Simulation summary

acac* + O* → CH3C(O)CHC(CH2)O* + OH* on the Ru(0001) surface, acac: acetylacetonate / RPBE//rev-vdW-DF2 / activation barrier from the separately adsorbed reactants: 1.36 eV